Formula & System & Theory & Remark & ΔE vs. AbC AcB stacking [meV per unit cell] & Perpendicular distance between facing atomic planes of neighbouring layers [Å] \\
\hline
PtSSe-on-PtS2 bilayer with the PtSSe layer ordered S-Pt-Se upward, in the intermediate stacking midway between AbC AcB and AbC BaC & sites labeled bottom to top, uppercase for anions and lowercase for cations, strained to the same lattice parameter & optB86b-vdW & not checked against measurements; sensitive to the choice of valence shells & 27.85 & 2.898 \\